As substituting for Si at the Σ5 (001) twist grain boundary in diamond-cubic Si, substituting for Si 3.2 Å from the boundary plane, charge +1, one solute atom per 1.48 nm² by r2SCAN (remark: not checked against measurements; no finite-size charge correction) → impurity segregation energy with respect to the substitutional position in bulk Si (negative = attractive) -0.17 eV
gaseous Zr(iPr)Cl3 by PBE0-D3(BJ) → magnitude of the dipole moment 2.07 D, energy of the highest-lying occupied molecular orbital -7.45 eV, calculated HOMO–LUMO gap 5.31 eV, zero-point vibrational energy 249.8 kJ mol⁻¹, standard absolute molar entropy, 298 K 454 J/(mol K), harmonic frequency of the strongest IR band 419 cm⁻¹
O interstitial in amorphous In-Ga-Zn-O (In:Ga:Zn = 4:1:1), site whose relaxed q = 0 state is a peroxy group, bonds in Å: first O to Zn 2.04, In 2.20 and In 2.46, second O to In 2.10 and 2.35 by HSE06 (relaxed in HSE06) (remark: a learned potential made the glass; not checked against measurements, and a related check on crystals missed; the RPA puts such levels lower in energy; one site in one model) → (2-/0) charge transition level below the CBM 0.78 eV
gas-phase dissociative electron attachment e⁻ + MnMe(CO)2 → Mn(CO)2 + CH3⁻ by PBE0-D3(BJ)//ωB97X-D3(BJ) (remark: not checked against measurements) → thermodynamic threshold (T = 0 K) 2.12 eV
gaseous Ni(OH)(Me-amd), name: (N,N'-dimethylacetamidinato)(hydroxo)nickel by ωB97M-V//ωB97X-D3(BJ) (remark: not checked against measurements; the double hybrid and the other functionals disagree) → vertical electron affinity 0.44 eV, adiabatic electron affinity (AEA) 0.87 eV, vertical detachment energy (VDE) of the anion 1.18 eV
the reaction PH* → H* + P* on Si-terminated tetragonal MoSi2(112) by harmonic transition-state theory on optB88-vdW//rev-vdW-DF2 (remark: the same calculation in rev-vdW-DF2 missed its lab check on barriers; the surface itself rearranges; the barrier may be too low, as DFT didn't follow the whole path) → decadic logarithm of the forward rate coefficient in s⁻¹ at 200 °C 11.0, decadic logarithm of the forward rate coefficient in s⁻¹ at 300 °C 11.3, decadic logarithm of the forward rate coefficient in s⁻¹ at 400 °C 11.5, log10 of the backward rate constant in site⁻¹ s⁻¹ at 300 °C and unit coverages 4.7
clean (0001) facet of Ru, bis(ethylcyclopentadienyl)ruthenium adsorbed on a full inhibitor layer of pivalic acid (bound by tBuCOOH → C5H9O2* + ½ H2; 3.8 per nm²), less one molecule per cell,, 1.57 nm² of surface per supercell by rev-vdW-DF2//r2SCAN+rVV10 (remark: not checked against measurements; the inhibitors move aside, over an unknown barrier) → E_ads of the molecule (negative = bound) -0.51 eV
the reaction CH3C(C)CH3* + O* → CH3C(C)CH2* + OH* on Mo(110) by harmonic transition-state theory on RPBE//rev-vdW-DF2 → log10(kf/s⁻¹) at 200 °C, per site at unit coverages 0.3, log10(kf/s⁻¹) at 300 °C, per site at unit coverages 2.5, log10(kf/s⁻¹) at 400 °C, per site at unit coverages 4.1, log10 of the backward rate constant in site⁻¹ s⁻¹ at 300 °C and unit coverages 8.6
amorphous HfO2 film surface with an areal OH density of 6.7/nm², reaction Si(nBu)(OH)3 → C4H11O3Si* + H* (by O-H scission; Si(nBu)(OH)3 = butyltrihydroxysilane), 1.19 nm² of surface per supercell by HSE06-D3(BJ)//r2SCAN+rVV10 (remark: not checked against measurements; one patch of a glass that a learned potential made; other bonds change too; the product is barely a minimum) → reaction energy from the separated reactants to the adsorbed products -1.71 eV
a-Al2O3/a-In3GaZn2O8 interface with a nearby oxygen vacancy, interface 1, depth 0.4 Å into a-Al2O3, 3 aluminum neighbors by r2SCAN (remark: one site in one model; one charge is only metastable; not converged with the cell's size; a lower structure may be missing; the same calculation in HSE06 missed its lab check) → +2/0 trap level above the valence band edge of amorphous In3GaZn2O8 3.06 eV
Si–N bond cleavage by aqueous HF2⁻ in the silicon nitride cluster model Si(NH2)3-NHSiH3, 3 extra explicit H2O, [etchant] = 1 M, associative pathway by B3LYP-D4/C-PCM (remark: this method missed its lab check; probably overstates the barrier, as another protonated group would leave first; ωB97M-V's Si-N barriers are far below those from measured etch rates) → rise in G at 25 °C evaluated between the same two points as the ωB97M-V barrier 57.6 kJ mol⁻¹
one NH3 molecule on free-standing graphene with a six-atom hole (one ring), dissociated and chemisorbed by RPBE-D3(0) on r2SCAN+rVV10 geometries (remark: one such state, which may not be the lowest) → size of the largest atomic moment that opposes the main one (in its PAW sphere) 0.51 μB, size of the largest atomic moment (in its PAW sphere) 0.51 μB
dissociative electron ionisation of an isolated BClI2 molecule into BI2⁺, atomic chlorine and 2 outgoing electrons by CCSD(T)//ωB97X-D3(BJ) (remark: not checked against measurements) → thermodynamic threshold (T = 0 K) 11.67 eV
bare NiSi(010), in the setting Pnma, whose b is the shortest axis versus amorphous SiO2 with 4.1 OH per nm², initial uptake of HfCl4 after the inhibitor butanethiol (100 Pa; a layer with a one-molecule gap in each cell wherever it stays), precursor pressure at the surface 10 Pa by transition-state theory on optB88-vdW//r2SCAN+rVV10 (no better than guessing on published processes) (remark: r2SCAN+rVV10 missed its lab check on sticking probabilities; first steps on ideal surfaces, not a film's selectivity; one patch of a glass that a learned potential made; the limits are for a further step that takes 1 s or no time; the slab has a lower form; this approach missed its lab check on selectivity; uptake on NiSi(010) is rough) → lower bound on log₁₀(r_NiSi(010)/r_SiO2) at 150 °C -9.5, lower bound on log₁₀(r_NiSi(010)/r_SiO2) at 250 °C -11.0, lower bound on log₁₀(r_NiSi(010)/r_SiO2) at 350 °C -11.9, upper bound on log10(r_NiSi(010)/r_SiO2) at 150 °C 0.0, upper bound on log10(r_NiSi(010)/r_SiO2) at 250 °C 0.0, upper bound on log10(r_NiSi(010)/r_SiO2) at 350 °C 0.0
gas-phase dissociative ionization e⁻ + InBr3(PMe3) → InBr2(PMe3)⁺ + Br + 2 e⁻ by r2SCAN-D4//ωB97X-D3(BJ) (remark: not checked against measurements) → thermodynamic threshold (T = 0 K) 9.74 eV
the gas-phase dissociative ionization e⁻ + RuCpCl(CO) → RuCp(CO)⁺ + Cl + 2 e⁻ by ωB97M-V//ωB97X-D3(BJ) (remark: not checked against measurements) → thermodynamic threshold (T = 0 K) 10.44 eV
the gas-phase dissociative ionization e⁻ + YCl3(NCMe) → YCl2(NCMe) + Cl⁺ + 2 e⁻, NCMe: acetonitrile by PBE0-D3(BJ)//ωB97X-D3(BJ) (remark: not checked against measurements) → thermodynamic threshold (T = 0 K) 17.98 eV
β-Si3N4(0001) with OH and NH coverages of 6.0 and 6.0 nm⁻², etch step (*N)2(*NH)Si(OH) + HF(g) → (*N)2SiF(OH)···*NH2 (HF adding across the Si-N back bond (to *NH), with a neighbouring group of the surface as the proton's relay), simulation box with 1.50 nm² in-plane area by r2SCAN+rVV10 (remark: one edge is a state of the slab's back; the surface is metastable, as it has a lower form) → E_HOMO (slab, before reaction, vs. vacuum) -6.62 eV, pre-reaction lowest unoccupied energy level of the slab with respect to vacuum -2.00 eV
CH3C(O)OOH + Si(OH)2(SiH3)2 → CH3COOH + Si(OH)2(SiH3)(OSiH3) (in water), un-ionized molecules at 1 M in pure water, without explicit solvation by LC-ωPBE-D3(BJ)/SMD//B3LYP-D4 (remark: checked against only a few measurements) → Gibbs free energy of reaction at 25 °C -538.7 kJ mol⁻¹
(Zn, Si)-codoped w-AlN with Zn on 4.17% and Si on 4.17% of cation sites, 0 GPa, one Al44Zn2Si2N48 quasirandom supercell, lowest of the unconstrained ferroelectric switching paths found, 48 formula units by HSE06 on r2SCAN+rVV10 geometries → calculated VBM–CBM gap (at the transition state) 4.64 eV
amorphous InGaZnO4 (a-InGaZnO4), O atom (bonded to 3 In; to 2 In and 1 Zn without the defect; 2.23 Å from the defect) at an O vacancy holding one H (charge +1; as H on metal; the missing O was bonded to 3 In; nearest metals In at 2.0 Å, In at 2.1 Å, In at 2.3 Å, Zn at 3.1 Å and In at 3.1 Å) by r2SCAN (remark: such values missed their lab check; a learned potential made the glass) → C_Q(¹⁷O) 5.41 MHz, EFG asymmetry parameter η 0.37
the reaction SiH3Br* → SiH2Br* + H* on W(110) by optB88-vdW//rev-vdW-DF2 (remark: not checked against measurements) → reaction energy at infinite separation of the adsorbed species -0.40 eV
reaction of adsorbed MoONCl3 with adsorbed H to produce adsorbed MoONCl2 and HCl on the Mo/N-terminated (001) surface of β-Mo2N by rev-vdW-DF2 (remark: this method puts whole depositions too far uphill) → reaction energy at infinite separation of the adsorbed species 0.60 eV
gas-phase dissociative ionization e⁻ + Ge(O)Me2 → Ge(O)Me⁺ + CH3 + 2 e⁻ by B2GP-PLYP-D3(BJ)//ωB97X-D3(BJ) (remark: not checked against measurements) → thermodynamic threshold (T = 0 K) 10.75 eV